- Ti at the (11-24)[1-100] symmetric tilt grain boundary in hcp Ru, most stable interstitial site, one solute atom per 0.65 nm²: r²SCAN (remark: this method missed its lab check) energy of the segregated solute minus that of the solute on a substitutional site in bulk Ru 0.89 eV